Simulation summary

* bulk ScF₃ crystal (space group Pm-3m), etch reaction ScF3(s) + 3 CH3OH(g) → Sc(OCH3)3(g) + 3 HF(g): r2SCAN+rVV10 overall reaction energy, normalised to the number of atoms removed 5.38 eV
* β-ZrF4(100) with one added ZrF4 unit, reaction Zr* + 4 F* + 3 SiCl4(g) → ZrFCl3(g) + 3 SiFCl3(g) at the added Zr atom (originally bonded to 6 F), 1.54 nm² cell: rev-vdW-DF2//r2SCAN+rVV10 (remark: r2SCAN+rVV10 missed its lab check on which materials etch) overall reaction energy, normalised to the number of atoms removed 0.58 eV
* bare wurtzite ZnO(10-10), reaction Zn* + 2 HCl(g) + CO(g) → Zn vacancy holding 2 H + ZnCl2(CO)(g) at a top Zn atom (originally bonded to 3 O), 1.34 nm² cell: HSE06-D3(BJ)//r2SCAN+rVV10 (remark: not checked against measurements) overall reaction energy, normalised to the number of atoms removed -1.36 eV
* (010) facet of YF₃, reaction Y* + 3 F* + 2 Hacac(g) → Y vacancy + YF(acac)2(g) + 2 HF(g) at a top Y atom (originally bonded to 8 F), 1.66 nm² cell: r2SCAN+rVV10 (remark: this method missed its lab check on which materials etch) overall reaction energy, normalised to the number of atoms removed 5.35 eV
* β-ZrF4(-111), reaction Zr* + 4 F* + 4 Al(CH3)3(g) → Zr vacancy + Zr(CH3)4(g) + 4 AlF(CH3)2(g) at a top Zr atom (originally bonded to 6 F), 1.80 nm² cell: ωB97M-V//r2SCAN+rVV10 (remark: r2SCAN+rVV10 missed its lab check on which materials etch) overall reaction energy, normalised to the number of atoms removed 4.12 eV
* (10-14) facet of MgCl₂, reaction Mg* + 2 Cl* + HCOOH(g) → Mg vacancy + MgCl(HCOO)(g) + HCl(g) at a top Mg atom (originally bonded to 5 Cl), 1.56 nm² cell: r2SCAN+rVV10 (remark: this method missed its lab check on which materials etch) overall reaction energy, normalised to the number of atoms removed 3.15 eV
* adatom-bearing Cu(111), reaction Cu* + HCl(g) + PEt3(g) → CuCl(PEt3)(g) + 0.5 H2(g) at the added Cu atom (originally bonded to 3 Cu), 1.37 nm² cell: rev-vdW-DF2//r2SCAN+rVV10 (remark: not checked against measurements) overall reaction energy, normalised to the number of atoms removed -1.22 eV
* (0001) facet of LaF₃, reaction La* + 3 F* + Hdmae(g) → La vacancy + LaF2(dmae)(g) + HF(g) (dmae = 2-dimethylaminoethoxide) at a top La atom (originally bonded to 9 F), 1.33 nm² cell: ωB97M-V//r2SCAN+rVV10 (remark: r2SCAN+rVV10 missed its lab check on which materials etch) overall reaction energy, normalised to the number of atoms removed 6.51 eV
* AlF₃ in amorphous form, reaction Al* + 3 F* + HCl(g) → Al vacancy + AlF2Cl(g) + HF(g) at a top Al atom (originally bonded to 5 F), 1.39 nm² cell: RPBE//r2SCAN+rVV10 (remark: r2SCAN+rVV10 missed its lab check on which materials etch; one site of one small amorphous model) overall reaction energy, normalised to the number of atoms removed 2.62 eV
* bulk NiCl₂ crystal (space group R-3m), etch reaction NiCl2(s) + 2 PF3(g) → NiCl2(PF3)2(g): HSE06-D3(BJ)//r2SCAN+rVV10 (remark: only r2SCAN+rVV10 has a lab check's verdict) overall reaction energy, normalised to the number of atoms removed 1.16 eV
* bulk TiO₂ crystal (space group P42/mnm), etch reaction TiO2(s) + 4 HCOOH(g) → Ti(HCOO)4(g) + 2 H2O(g): ωB97M-V//r2SCAN+rVV10 (remark: only r2SCAN+rVV10 has a lab check's verdict) overall reaction energy, normalised to the number of atoms removed 0.99 eV
* (001) facet of SnF₄, reaction Sn* + 4 F* + 2 SiCl4(g) → Sn vacancy + SnF2Cl2(g) + 2 SiFCl3(g) at a top Sn atom (originally bonded to 6 F), 1.65 nm² cell: ωB97M-V//r2SCAN+rVV10 (remark: r2SCAN+rVV10 missed its lab check on which materials etch) overall reaction energy, normalised to the number of atoms removed 2.41 eV